Relaxed structures from a DFT study of Mo at the coincidence interface of Cu(111) with Ta-terminated WC-type TaN(0001)

They can include metastable forms and reference structures, such as a clean host or a free molecule. Learned potentials proposed many of the starting structures, and made any amorphous part.

A periodic cell (Cu84N27Ta36), relaxed in r2SCAN with the first 30 atoms held:
147
Lattice="7.5849 4.3791 0 -7.5849 4.3791 0 0 0 25.7241" pbc="T T T"
N 2.486 1.462 21.23
N -0.05 2.927 21.23
N 5.007 2.927 21.23
N -2.579 4.377 21.23
N 2.478 4.377 21.23
N 7.535 4.377 21.23
N -0.042 5.841 21.23
N 5.015 5.841 21.23
N 2.478 7.306 21.23
Ta -0.865 1.463 22.699
Ta -3.431 2.9 22.699
Ta 1.626 2.899 22.699
Ta -5.96 4.403 22.699
Ta -0.904 4.404 22.699
Ta 4.153 4.404 22.699
Ta -3.393 5.842 22.699
Ta 1.664 5.842 22.699
Ta -0.902 7.279 22.699
Cu -1.906 1.466 25.014
Cu 0.795 1.462 24.975
Cu -5.442 3.501 25.014
Cu -0.385 3.5 25.014
Cu 4.672 3.501 25.014
Cu -2.908 3.8 25.014
Cu 2.149 3.8 25.014
Cu -4.434 5.844 25.014
Cu -1.733 5.841 24.975
Cu 0.622 5.845 25.014
Cu 3.324 5.841 24.975
Cu -0.38 8.179 25.014
Cu -0.484 0.77 1.366
Cu -4.222 2.915 1.366
Cu -1.733 2.922 1.359
Cu 0.835 2.915 1.366
Cu 3.324 2.921 1.359
Cu -5.551 5.08 1.367
Cu -3.012 5.149 1.366
Cu -0.494 5.08 1.367
Cu 2.045 5.149 1.366
Cu 4.562 5.08 1.367
Cu -1.693 7.294 1.366
Cu 0.795 7.301 1.359
Cu -2.993 2.184 3.431
Cu -0.466 2.198 3.431
Cu 2.063 2.184 3.431
Cu -6.799 4.378 3.432
Cu -4.263 4.381 3.425
Cu -1.743 4.378 3.432
Cu 0.794 4.381 3.425
Cu 3.314 4.378 3.432
Cu 5.85 4.381 3.425
Cu -2.994 6.577 3.431
Cu -0.465 6.563 3.431
Cu 2.062 6.577 3.431
Cu -1.73 1.461 5.493
Cu 0.796 1.46 5.494
Cu -5.525 3.653 5.494
Cu -3.001 3.65 5.494
Cu -0.468 3.654 5.494
Cu 2.056 3.65 5.494
Cu 4.589 3.654 5.494
Cu -4.258 5.84 5.493
Cu -1.732 5.839 5.494
Cu 0.798 5.84 5.493
Cu 3.325 5.839 5.494
Cu -0.473 8.029 5.494
Cu -1.731 2.923 7.547
Cu 3.325 2.923 7.547
Cu 0.797 7.302 7.547
Cu -0.463 0.727 7.559
Cu -4.266 2.922 7.559
Cu 0.791 2.922 7.559
Cu -5.518 5.117 7.56
Cu -2.992 5.106 7.559
Cu -0.462 5.117 7.56
Cu 2.065 5.106 7.559
Cu 4.595 5.117 7.56
Cu -1.737 7.301 7.559
Cu -3.008 2.23 9.624
Cu -0.493 2.162 9.623
Cu 2.048 2.229 9.624
Cu -6.748 4.374 9.624
Cu -4.259 4.381 9.631
Cu -1.692 4.374 9.624
Cu 0.798 4.382 9.631
Cu 3.365 4.374 9.624
Cu 5.854 4.381 9.631
Cu -3.021 6.541 9.623
Cu 2.036 6.541 9.623
Cu -0.48 6.609 9.624
Cu -0.383 0.58 11.704
Cu -4.434 2.922 11.702
Cu -1.732 2.922 11.744
Cu 0.623 2.923 11.702
Cu 3.324 2.922 11.744
Cu -2.912 4.959 11.704
Cu 2.145 4.959 11.704
Cu -5.433 5.258 11.703
Cu -0.377 5.258 11.703
Cu 4.68 5.258 11.703
Cu -1.905 7.302 11.702
Cu 0.796 7.301 11.744
Ta -0.904 1.484 14.016
Ta -3.392 2.922 14.016
Ta 1.664 2.922 14.016
Ta -5.959 4.359 14.016
Ta -0.902 4.359 14.016
Ta 4.154 4.359 14.016
Ta -3.432 5.863 14.016
Ta 1.625 5.863 14.016
Ta -0.864 7.301 14.016
N 2.478 1.457 15.485
N -0.042 2.922 15.485
N 5.015 2.922 15.485
N -2.578 4.386 15.485
N 2.478 4.386 15.485
N 7.535 4.386 15.485
N -0.05 5.837 15.485
N 5.006 5.837 15.485
N 2.486 7.301 15.485
Ta -0.89 1.461 16.91
Ta -3.419 2.922 16.91
Ta 1.638 2.922 16.91
Ta -5.946 4.382 16.91
Ta -0.89 4.382 16.91
Ta 4.167 4.382 16.91
Ta -3.418 5.841 16.91
Ta 1.639 5.841 16.91
Ta -0.89 7.301 16.91
N 2.481 1.462 18.358
N -0.047 2.922 18.358
N 5.009 2.922 18.358
N -2.576 4.382 18.357
N 2.481 4.382 18.357
N 7.537 4.381 18.357
N -0.047 5.841 18.358
N 5.009 5.841 18.358
N 2.481 7.301 18.358
Ta -0.89 1.462 19.805
Ta -3.418 2.922 19.805
Ta 1.639 2.922 19.805
Ta -5.946 4.381 19.805
Ta -0.89 4.381 19.805
Ta 4.167 4.381 19.805
Ta -3.419 5.841 19.805
Ta 1.638 5.841 19.805
Ta -0.89 7.301 19.805

A slab (Cu84MoN27Ta36), relaxed in r2SCAN with the first 30 atoms held:
148
Lattice="7.5849 4.3791 0 -7.5849 4.3791 0 0 0 36.35" pbc="T T F"
N 2.486 1.462 13.709
N -0.051 2.927 13.709
N 5.006 2.927 13.709
N -2.579 4.377 13.709
N 2.478 4.377 13.709
N 7.534 4.377 13.709
N -0.042 5.842 13.709
N 5.014 5.842 13.709
N 2.478 7.306 13.709
Ta -0.865 1.463 15.178
Ta -3.431 2.9 15.178
Ta 1.625 2.899 15.178
Ta -5.961 4.404 15.178
Ta -0.904 4.404 15.178
Ta 4.153 4.404 15.178
Ta -3.393 5.842 15.178
Ta 1.663 5.842 15.178
Ta -0.903 7.279 15.178
Cu -1.906 1.466 17.493
Cu 0.795 1.462 17.453
Cu -5.442 3.501 17.493
Cu -0.385 3.501 17.493
Cu 4.671 3.501 17.493
Cu -2.908 3.8 17.493
Cu 2.148 3.8 17.493
Cu -4.435 5.845 17.493
Cu -1.733 5.841 17.453
Cu 0.622 5.845 17.493
Cu 3.323 5.841 17.453
Cu -0.38 8.179 17.493
Mo -4.26 4.383 4.602
Ta -0.891 1.461 6.502
Ta -3.405 2.899 6.512
Ta 1.628 2.94 6.469
Ta -5.974 4.382 6.512
Ta -0.87 4.382 6.469
Ta 4.169 4.382 6.502
Ta 1.627 5.824 6.469
Ta -3.404 5.866 6.512
Ta -0.892 7.304 6.502
N 2.48 1.464 7.957
N -0.047 2.923 7.959
N 5.026 2.953 7.994
N -2.574 4.382 7.957
N 2.48 4.382 7.959
N 7.502 4.382 7.994
N -0.047 5.841 7.959
N 5.027 5.811 7.994
N 2.48 7.3 7.957
Ta -0.889 1.464 9.392
Ta -3.417 2.919 9.389
Ta 1.639 2.921 9.38
Ta -5.95 4.382 9.389
Ta -0.892 4.382 9.38
Ta 4.164 4.382 9.392
Ta -3.417 5.844 9.389
Ta 1.639 5.843 9.38
Ta -0.889 7.3 9.392
N 2.481 1.463 10.835
N -0.046 2.925 10.837
N 5.009 2.923 10.839
N -2.575 4.382 10.835
N 2.477 4.382 10.837
N 7.536 4.382 10.839
N -0.046 5.839 10.837
N 5.01 5.841 10.839
N 2.48 7.301 10.835
Ta -0.891 1.463 12.285
Ta -3.419 2.923 12.283
Ta 1.638 2.923 12.282
Ta -5.946 4.381 12.283
Ta -0.89 4.381 12.282
Ta 4.166 4.381 12.285
Ta -3.419 5.841 12.283
Ta 1.637 5.841 12.282
Ta -0.89 7.301 12.285
Cu -0.482 0.77 19.571
Cu -4.221 2.916 19.571
Cu -1.732 2.923 19.564
Cu 0.836 2.916 19.571
Cu 3.324 2.923 19.564
Cu -5.549 5.081 19.572
Cu -3.011 5.149 19.571
Cu -0.493 5.081 19.572
Cu 2.046 5.149 19.571
Cu 4.564 5.081 19.571
Cu -1.692 7.295 19.571
Cu 0.796 7.302 19.564
Cu -2.992 2.186 21.637
Cu -0.465 2.199 21.637
Cu 2.065 2.186 21.637
Cu -6.797 4.38 21.638
Cu -4.261 4.383 21.633
Cu -1.741 4.38 21.638
Cu 0.796 4.383 21.633
Cu 3.316 4.38 21.638
Cu 5.852 4.383 21.633
Cu -2.993 6.579 21.637
Cu -0.463 6.565 21.637
Cu 2.064 6.579 21.637
Cu -1.731 1.462 23.701
Cu 0.796 1.462 23.7
Cu -5.524 3.653 23.703
Cu -2.998 3.651 23.702
Cu -0.468 3.653 23.703
Cu 2.059 3.651 23.702
Cu 4.589 3.653 23.702
Cu -4.259 5.841 23.701
Cu -1.732 5.841 23.7
Cu 0.798 5.841 23.701
Cu 3.325 5.841 23.7
Cu -0.469 8.03 23.702
Cu -0.466 0.733 25.767
Cu -4.259 2.923 25.767
Cu -1.731 2.922 25.766
Cu 0.797 2.923 25.767
Cu 3.326 2.922 25.766
Cu -5.523 5.113 25.767
Cu -2.995 5.112 25.767
Cu -0.467 5.113 25.767
Cu 2.062 5.112 25.767
Cu 4.59 5.113 25.767
Cu -1.731 7.302 25.767
Cu 0.798 7.302 25.766
Cu -2.992 2.195 27.826
Cu -0.463 2.195 27.826
Cu 2.065 2.195 27.826
Cu -6.784 4.384 27.826
Cu -4.256 4.385 27.826
Cu -1.727 4.384 27.826
Cu 0.801 4.385 27.826
Cu 3.329 4.384 27.826
Cu 5.857 4.385 27.826
Cu -2.991 6.574 27.826
Cu -0.463 6.574 27.826
Cu 2.066 6.574 27.826
Cu -1.728 1.464 29.867
Cu 0.8 1.464 29.868
Cu -5.52 3.654 29.867
Cu -2.993 3.654 29.867
Cu -0.464 3.654 29.867
Cu 2.064 3.654 29.867
Cu 4.593 3.654 29.867
Cu -4.256 5.844 29.867
Cu -1.728 5.843 29.868
Cu 0.8 5.844 29.867
Cu 3.329 5.843 29.868
Cu -0.464 8.033 29.867

A slab (Cu84MoN27Ta36), relaxed in r2SCAN with the first 30 atoms held:
148
Lattice="7.5849 4.3791 0 -7.5849 4.3791 0 0 0 36.35" pbc="T T F"
N 2.486 1.462 13.709
N -0.051 2.927 13.709
N 5.006 2.927 13.709
N -2.579 4.377 13.709
N 2.478 4.377 13.709
N 7.534 4.377 13.709
N -0.042 5.842 13.709
N 5.014 5.842 13.709
N 2.478 7.306 13.709
Ta -0.865 1.463 15.178
Ta -3.431 2.9 15.178
Ta 1.625 2.899 15.178
Ta -5.961 4.404 15.178
Ta -0.904 4.404 15.178
Ta 4.153 4.404 15.178
Ta -3.393 5.842 15.178
Ta 1.663 5.842 15.178
Ta -0.903 7.279 15.178
Cu -1.906 1.466 17.493
Cu 0.795 1.462 17.453
Cu -5.442 3.501 17.493
Cu -0.385 3.501 17.493
Cu 4.671 3.501 17.493
Cu -2.908 3.8 17.493
Cu 2.148 3.8 17.493
Cu -4.435 5.845 17.493
Cu -1.733 5.841 17.453
Cu 0.622 5.845 17.493
Cu 3.323 5.841 17.453
Cu -0.38 8.179 17.493
Mo 0.793 7.301 4.603
Ta -0.901 1.48 6.469
Ta -3.397 2.922 6.469
Ta 1.641 2.922 6.502
Ta -5.934 4.406 6.511
Ta -0.902 4.364 6.469
Ta 4.165 4.38 6.502
Ta -3.421 5.844 6.502
Ta 1.651 5.818 6.511
Ta -0.919 7.301 6.512
N 2.498 1.493 7.994
N -0.049 2.922 7.959
N 4.974 2.922 7.994
N -2.575 4.381 7.96
N 2.498 4.351 7.994
N 7.537 4.382 7.957
N -0.048 5.841 7.957
N 5.01 5.843 7.96
N 2.482 7.301 7.956
Ta -0.89 1.461 9.38
Ta -3.42 2.922 9.38
Ta 1.636 2.922 9.392
Ta -5.945 4.384 9.388
Ta -0.89 4.383 9.38
Ta 4.167 4.383 9.392
Ta -3.418 5.84 9.392
Ta 1.639 5.839 9.388
Ta -0.894 7.301 9.389
N 2.481 1.463 10.839
N -0.051 2.922 10.837
N 5.008 2.922 10.84
N -2.575 4.379 10.837
N 2.481 4.381 10.839
N 7.536 4.382 10.835
N -0.048 5.841 10.835
N 5.011 5.844 10.837
N 2.481 7.301 10.835
Ta -0.891 1.463 12.282
Ta -3.418 2.922 12.282
Ta 1.637 2.922 12.285
Ta -5.947 4.381 12.283
Ta -0.89 4.381 12.282
Ta 4.167 4.381 12.285
Ta -3.419 5.841 12.285
Ta 1.637 5.841 12.283
Ta -0.89 7.301 12.283
Cu -0.482 0.772 19.57
Cu -4.22 2.918 19.571
Cu -1.731 2.924 19.564
Cu 0.837 2.918 19.571
Cu 3.325 2.924 19.564
Cu -5.549 5.082 19.571
Cu -0.492 5.082 19.571
Cu 4.565 5.082 19.571
Cu -3.01 5.151 19.57
Cu 2.046 5.151 19.57
Cu -1.692 7.297 19.571
Cu 0.797 7.303 19.564
Cu -2.991 2.188 21.637
Cu -0.463 2.202 21.636
Cu 2.066 2.188 21.637
Cu -6.796 4.382 21.637
Cu -4.26 4.385 21.632
Cu -1.74 4.382 21.637
Cu 0.797 4.385 21.632
Cu 3.317 4.382 21.637
Cu 5.853 4.385 21.632
Cu -2.992 6.581 21.636
Cu -0.462 6.567 21.637
Cu 2.065 6.581 21.636
Cu -1.729 1.465 23.701
Cu 0.798 1.465 23.7
Cu -5.523 3.656 23.702
Cu -2.996 3.654 23.701
Cu -0.466 3.657 23.702
Cu 2.061 3.654 23.701
Cu 4.59 3.656 23.702
Cu -4.257 5.844 23.701
Cu -1.731 5.844 23.7
Cu 0.799 5.844 23.701
Cu 3.326 5.844 23.7
Cu -0.468 8.033 23.701
Cu -0.464 0.737 25.766
Cu -4.257 2.926 25.766
Cu -1.729 2.926 25.765
Cu 0.799 2.926 25.766
Cu 3.328 2.926 25.765
Cu -5.521 5.116 25.766
Cu -2.993 5.116 25.766
Cu -0.465 5.116 25.766
Cu 2.064 5.116 25.766
Cu 4.592 5.116 25.766
Cu -1.729 7.306 25.766
Cu 0.8 7.305 25.765
Cu -2.99 2.199 27.825
Cu -0.461 2.198 27.825
Cu 2.067 2.199 27.825
Cu -6.782 4.388 27.825
Cu -4.254 4.389 27.824
Cu -1.725 4.388 27.825
Cu 0.803 4.389 27.824
Cu 3.332 4.388 27.825
Cu 5.86 4.389 27.824
Cu -2.989 6.578 27.825
Cu -0.461 6.578 27.825
Cu 2.068 6.577 27.825
Cu -1.726 1.468 29.866
Cu 0.803 1.468 29.867
Cu -5.518 3.658 29.866
Cu -2.99 3.658 29.866
Cu -0.461 3.658 29.866
Cu 2.066 3.658 29.866
Cu 4.595 3.658 29.866
Cu -4.254 5.848 29.866
Cu -1.726 5.847 29.867
Cu 0.802 5.848 29.866
Cu 3.331 5.847 29.867
Cu -0.462 8.037 29.866

A slab (Cu83MoN27Ta36), relaxed in r2SCAN with the first 30 atoms held:
147
Lattice="7.5849 4.3791 0 -7.5849 4.3791 0 0 0 36.35" pbc="T T F"
N 2.486 1.462 13.709
N -0.051 2.927 13.709
N 5.006 2.927 13.709
N -2.579 4.377 13.709
N 2.478 4.377 13.709
N 7.534 4.377 13.709
N -0.042 5.842 13.709
N 5.014 5.842 13.709
N 2.478 7.306 13.709
Ta -0.865 1.463 15.178
Ta -3.431 2.9 15.178
Ta 1.625 2.899 15.178
Ta -5.961 4.404 15.178
Ta -0.904 4.404 15.178
Ta 4.153 4.404 15.178
Ta -3.393 5.842 15.178
Ta 1.663 5.842 15.178
Ta -0.903 7.279 15.178
Cu -1.906 1.466 17.493
Cu 0.795 1.462 17.453
Cu -5.442 3.501 17.493
Cu -0.385 3.501 17.493
Cu 4.671 3.501 17.493
Cu -2.908 3.8 17.493
Cu 2.148 3.8 17.493
Cu -4.435 5.845 17.493
Cu -1.733 5.841 17.453
Cu 0.622 5.845 17.493
Cu 3.323 5.841 17.453
Cu -0.38 8.179 17.493
Ta -0.89 1.462 6.5
Ta -3.419 2.922 6.5
Ta 1.638 2.922 6.5
Ta -5.947 4.382 6.5
Ta -0.89 4.382 6.5
Ta 4.166 4.382 6.5
Ta -3.419 5.841 6.5
Ta 1.638 5.841 6.5
Ta -0.89 7.301 6.5
N 2.481 1.462 7.971
N -0.048 2.922 7.971
N 5.009 2.922 7.971
N -2.576 4.382 7.971
N 2.481 4.382 7.971
N 7.537 4.382 7.971
N -0.048 5.841 7.971
N 5.009 5.842 7.971
N 2.48 7.301 7.971
Ta -0.891 1.462 9.386
Ta -3.419 2.922 9.386
Ta 1.638 2.922 9.386
Ta -5.947 4.382 9.386
Ta -0.89 4.382 9.386
Ta 4.166 4.382 9.386
Ta -3.419 5.841 9.386
Ta 1.638 5.841 9.386
Ta -0.89 7.301 9.386
N 2.481 1.462 10.837
N -0.048 2.922 10.837
N 5.009 2.922 10.837
N -2.576 4.382 10.837
N 2.48 4.381 10.837
N 7.537 4.381 10.837
N -0.047 5.841 10.837
N 5.009 5.841 10.837
N 2.48 7.301 10.837
Ta -0.891 1.462 12.284
Ta -3.418 2.922 12.284
Ta 1.638 2.922 12.284
Ta -5.947 4.381 12.284
Ta -0.89 4.381 12.284
Ta 4.167 4.381 12.284
Ta -3.419 5.841 12.284
Ta 1.637 5.841 12.284
Ta -0.89 7.302 12.284
Cu -0.481 0.77 19.572
Cu -4.221 2.916 19.571
Cu -1.734 2.924 19.562
Cu 0.838 2.917 19.57
Cu 3.326 2.921 19.562
Cu -5.55 5.083 19.572
Cu -0.493 5.081 19.572
Cu 4.565 5.083 19.572
Cu -3.009 5.15 19.571
Cu 2.046 5.152 19.571
Cu -1.693 7.296 19.571
Cu 0.798 7.304 19.562
Cu -2.991 2.187 21.637
Cu -0.468 2.204 21.632
Cu 2.065 2.188 21.637
Cu -6.796 4.382 21.64
Cu -4.26 4.385 21.628
Cu -1.74 4.382 21.639
Cu 0.796 4.384 21.634
Cu 3.316 4.377 21.633
Cu 5.853 4.384 21.634
Cu -2.992 6.58 21.638
Cu -0.458 6.569 21.634
Cu 2.065 6.58 21.639
Cu -1.73 1.468 23.704
Cu 0.794 1.471 23.693
Cu -5.52 3.658 23.702
Cu -2.995 3.656 23.7
Cu -0.468 3.661 23.704
Cu 2.063 3.652 23.704
Cu 4.593 3.652 23.704
Cu -4.255 5.844 23.699
Cu -1.722 5.849 23.692
Cu 0.806 5.847 23.703
Cu 3.33 5.838 23.694
Cu -0.462 8.037 23.704
Cu -0.468 0.743 25.764
Cu -4.255 2.918 25.762
Cu -1.731 2.929 25.771
Cu 0.793 2.93 25.764
Cu 3.329 2.923 25.771
Cu -5.528 5.123 25.762
Cu -2.983 5.122 25.76
Cu -0.457 5.123 25.764
Cu 2.068 5.11 25.764
Cu 4.592 5.109 25.764
Cu -1.719 7.309 25.765
Cu 0.805 7.309 25.774
Cu -2.969 2.166 27.837
Cu -0.463 2.199 27.828
Cu 2.049 2.234 27.837
Cu -6.822 4.384 27.839
Cu -1.689 4.385 27.838
Cu 0.801 4.389 27.82
Cu 3.33 4.387 27.828
Cu 5.859 4.388 27.82
Cu 2.044 6.545 27.84
Cu -2.974 6.612 27.838
Cu -0.462 6.578 27.831
Mo -4.256 4.388 27.94
Cu -1.701 1.457 29.88
Cu 0.805 1.467 29.874
Cu -0.44 3.641 29.881
Cu 2.069 3.686 29.88
Cu 4.591 3.686 29.881
Cu -1.729 5.846 29.876
Cu 0.775 5.837 29.884
Cu 3.331 5.85 29.874
Cu -0.485 8.02 29.884
Cu -5.552 3.639 29.978
Cu -2.959 3.638 29.977
Cu -4.256 5.886 29.977

A slab (Cu83MoN27Ta36, net moment 1.1 μB), relaxed in r2SCAN with the first 30 atoms held:
147
Lattice="7.5849 4.3791 0 -7.5849 4.3791 0 0 0 36.35" pbc="T T F"
N 2.486 1.462 13.709
N -0.051 2.927 13.709
N 5.006 2.927 13.709
N -2.579 4.377 13.709
N 2.478 4.377 13.709
N 7.534 4.377 13.709
N -0.042 5.842 13.709
N 5.014 5.842 13.709
N 2.478 7.306 13.709
Ta -0.865 1.463 15.178
Ta -3.431 2.9 15.178
Ta 1.625 2.899 15.178
Ta -5.961 4.404 15.178
Ta -0.904 4.404 15.178
Ta 4.153 4.404 15.178
Ta -3.393 5.842 15.178
Ta 1.663 5.842 15.178
Ta -0.903 7.279 15.178
Cu -1.906 1.466 17.493
Cu 0.795 1.462 17.453
Cu -5.442 3.501 17.493
Cu -0.385 3.501 17.493
Cu 4.671 3.501 17.493
Cu -2.908 3.8 17.493
Cu 2.148 3.8 17.493
Cu -4.435 5.845 17.493
Cu -1.733 5.841 17.453
Cu 0.622 5.845 17.493
Cu 3.323 5.841 17.453
Cu -0.38 8.179 17.493
Mo 2.479 4.383 4.564
Ta -0.894 1.469 6.488
Ta -3.424 2.913 6.488
Ta 1.64 2.926 6.499
Ta -5.94 4.382 6.487
Ta -0.88 4.382 6.488
Ta 4.161 4.382 6.499
Ta 1.639 5.838 6.499
Ta -3.424 5.851 6.489
Ta -0.894 7.295 6.487
N -2.576 4.382 7.94
N 2.499 1.444 7.979
N -2.569 1.488 7.978
N -5.086 2.941 7.979
N -0.073 2.929 7.979
N 5.015 2.897 7.979
N 2.48 4.382 7.979
N 7.537 4.382 7.961
N -0.073 5.835 7.979
Ta -0.891 1.464 9.385
Ta -3.417 2.924 9.383
Ta 1.637 2.92 9.389
Ta -5.945 4.382 9.385
Ta -0.893 4.382 9.383
Ta 4.168 4.382 9.389
Ta -3.417 5.839 9.383
Ta 1.637 5.843 9.389
Ta -0.892 7.299 9.385
N 2.481 1.462 10.84
N -0.049 2.922 10.84
N 5.009 2.922 10.839
N -2.576 4.382 10.838
N 2.48 4.381 10.838
N 7.537 4.381 10.84
N -0.048 5.842 10.839
N 5.009 5.842 10.839
N 2.481 7.302 10.839
Ta -0.891 1.462 12.283
Ta -3.418 2.922 12.283
Ta 1.638 2.922 12.283
Ta -5.947 4.381 12.283
Ta -0.89 4.381 12.283
Ta 4.167 4.381 12.283
Ta -3.419 5.841 12.283
Ta 1.637 5.842 12.283
Ta -0.89 7.302 12.283
Cu -0.483 0.77 19.571
Cu -4.221 2.917 19.57
Cu -1.733 2.923 19.563
Cu 0.836 2.916 19.572
Cu 3.324 2.923 19.564
Cu -5.549 5.081 19.572
Cu -3.01 5.15 19.57
Cu -0.492 5.081 19.572
Cu 2.046 5.15 19.572
Cu 4.564 5.081 19.573
Cu -1.693 7.295 19.57
Cu 0.796 7.303 19.563
Cu -2.993 2.187 21.637
Cu -0.465 2.2 21.637
Cu 2.065 2.187 21.64
Cu -6.798 4.382 21.637
Cu -4.26 4.385 21.633
Cu -1.74 4.38 21.637
Cu 0.797 4.383 21.636
Cu 3.315 4.38 21.64
Cu 5.852 4.382 21.632
Cu -2.992 6.579 21.637
Cu -0.462 6.565 21.637
Cu 2.064 6.58 21.638
Cu -1.733 1.461 23.698
Cu 0.795 1.465 23.702
Cu -5.524 3.658 23.699
Cu -2.997 3.651 23.7
Cu -0.467 3.653 23.704
Cu 2.059 3.652 23.71
Cu 4.588 3.653 23.704
Cu -4.257 5.844 23.704
Cu -1.729 5.841 23.697
Cu 0.8 5.842 23.704
Cu 3.323 5.842 23.702
Cu -0.469 8.032 23.7
Cu -0.468 0.736 25.762
Cu -4.261 2.927 25.762
Cu -1.73 2.92 25.762
Cu 0.801 2.926 25.777
Cu 3.326 2.925 25.776
Cu -5.522 5.123 25.766
Cu -2.989 5.115 25.762
Cu -0.458 5.11 25.766
Cu 2.063 5.112 25.777
Cu 4.585 5.111 25.767
Cu -1.728 7.3 25.762
Cu 0.802 7.306 25.762
Cu -2.993 2.193 27.813
Cu -0.454 2.2 27.823
Cu -6.782 4.387 27.812
Cu -4.259 4.388 27.812
Cu -1.725 4.386 27.812
Cu 5.854 4.387 27.812
Cu -3 6.579 27.823
Cu -0.463 6.572 27.813
Cu 2.065 6.565 27.823
Cu 2.065 2.219 27.862
Cu 0.821 4.374 27.862
Cu 3.309 4.373 27.861
Cu 0.786 1.445 29.834
Cu -0.489 3.654 29.833
Cu 4.616 3.653 29.833
Cu -4.243 5.825 29.835
Cu 0.789 5.867 29.834
Cu 3.338 5.866 29.834
Cu -1.732 1.464 29.861
Cu -5.521 3.658 29.861
Cu -2.994 3.655 29.867
Cu -1.726 5.843 29.862
Cu -0.465 8.034 29.867

A slab (Cu84MoN27Ta36), relaxed in r2SCAN with the first 30 atoms held:
148
Lattice="7.5849 4.3791 0 -7.5849 4.3791 0 0 0 36.35" pbc="T T F"
N 2.486 1.462 13.709
N -0.051 2.927 13.709
N 5.006 2.927 13.709
N -2.579 4.377 13.709
N 2.478 4.377 13.709
N 7.534 4.377 13.709
N -0.042 5.842 13.709
N 5.014 5.842 13.709
N 2.478 7.306 13.709
Ta -0.865 1.463 15.178
Ta -3.431 2.9 15.178
Ta 1.625 2.899 15.178
Ta -5.961 4.404 15.178
Ta -0.904 4.404 15.178
Ta 4.153 4.404 15.178
Ta -3.393 5.842 15.178
Ta 1.663 5.842 15.178
Ta -0.903 7.279 15.178
Cu -1.906 1.466 17.493
Cu 0.795 1.462 17.453
Cu -5.442 3.501 17.493
Cu -0.385 3.501 17.493
Cu 4.671 3.501 17.493
Cu -2.908 3.8 17.493
Cu 2.148 3.8 17.493
Cu -4.435 5.845 17.493
Cu -1.733 5.841 17.453
Cu 0.622 5.845 17.493
Cu 3.323 5.841 17.453
Cu -0.38 8.179 17.493
Mo 0.8 1.463 4.602
Ta -0.917 1.462 6.511
Ta -3.419 2.92 6.502
Ta 1.653 2.946 6.512
Ta -5.932 4.358 6.512
Ta -0.9 4.4 6.469
Ta 4.165 4.384 6.502
Ta -3.396 5.842 6.468
Ta 1.642 5.842 6.502
Ta -0.9 7.283 6.469
N 2.483 1.463 7.956
N -0.047 2.923 7.957
N 5.01 2.921 7.959
N -2.575 4.383 7.959
N 2.499 4.413 7.995
N 7.537 4.381 7.957
N -0.048 5.842 7.959
N 4.975 5.842 7.994
N 2.499 7.271 7.994
Ta -0.893 1.462 9.388
Ta -3.417 2.924 9.392
Ta 1.64 2.925 9.389
Ta -5.945 4.379 9.389
Ta -0.889 4.38 9.38
Ta 4.168 4.38 9.392
Ta -3.419 5.841 9.38
Ta 1.637 5.841 9.392
Ta -0.889 7.303 9.38
N 2.482 1.462 10.835
N -0.048 2.923 10.835
N 5.011 2.919 10.837
N -2.574 4.384 10.837
N 2.482 4.382 10.839
N 7.537 4.381 10.835
N -0.05 5.841 10.837
N 5.009 5.841 10.839
N 2.482 7.301 10.839
Ta -0.89 1.462 12.283
Ta -3.418 2.923 12.285
Ta 1.638 2.922 12.283
Ta -5.947 4.381 12.283
Ta -0.89 4.382 12.282
Ta 4.167 4.381 12.285
Ta -3.418 5.841 12.282
Ta 1.637 5.841 12.285
Ta -0.89 7.301 12.282
Cu -0.482 0.771 19.571
Cu -4.22 2.917 19.571
Cu -1.732 2.923 19.564
Cu 0.836 2.917 19.571
Cu 3.325 2.923 19.564
Cu -5.549 5.081 19.572
Cu -3.01 5.15 19.571
Cu -0.492 5.081 19.572
Cu 2.046 5.15 19.571
Cu 4.565 5.081 19.572
Cu -1.692 7.296 19.571
Cu 0.797 7.302 19.564
Cu -2.991 2.187 21.637
Cu -0.464 2.2 21.637
Cu 2.066 2.187 21.637
Cu -6.797 4.381 21.638
Cu -4.26 4.383 21.633
Cu -1.74 4.381 21.638
Cu 0.796 4.383 21.633
Cu 3.317 4.381 21.638
Cu 5.853 4.383 21.633
Cu -2.992 6.579 21.637
Cu -0.463 6.566 21.637
Cu 2.065 6.579 21.637
Cu -1.73 1.463 23.701
Cu 0.797 1.463 23.7
Cu -5.524 3.654 23.703
Cu -2.997 3.652 23.702
Cu -0.467 3.655 23.703
Cu 2.06 3.652 23.702
Cu 4.59 3.654 23.703
Cu -4.258 5.842 23.701
Cu -1.731 5.842 23.7
Cu 0.799 5.842 23.701
Cu 3.325 5.842 23.7
Cu -0.468 8.031 23.702
Cu -0.465 0.735 25.767
Cu -4.258 2.924 25.767
Cu -1.729 2.924 25.766
Cu 0.799 2.924 25.767
Cu 3.327 2.924 25.766
Cu -5.522 5.114 25.767
Cu -2.993 5.114 25.767
Cu -0.466 5.114 25.767
Cu 2.063 5.114 25.767
Cu 4.591 5.114 25.767
Cu -1.73 7.303 25.767
Cu 0.799 7.303 25.767
Cu -2.99 2.196 27.826
Cu -0.462 2.196 27.826
Cu 2.066 2.196 27.826
Cu -6.783 4.385 27.826
Cu -4.254 4.386 27.826
Cu -1.726 4.385 27.826
Cu 0.802 4.386 27.826
Cu 3.331 4.385 27.826
Cu 5.859 4.386 27.826
Cu -2.99 6.575 27.826
Cu -0.462 6.575 27.826
Cu 2.067 6.575 27.826
Cu -1.727 1.466 29.867
Cu 0.802 1.466 29.868
Cu -5.519 3.655 29.867
Cu -2.991 3.655 29.867
Cu -0.462 3.656 29.867
Cu 2.065 3.656 29.867
Cu 4.594 3.655 29.867
Cu -4.255 5.845 29.867
Cu -1.727 5.845 29.868
Cu 0.802 5.845 29.867
Cu 3.33 5.845 29.868
Cu -0.463 8.035 29.867
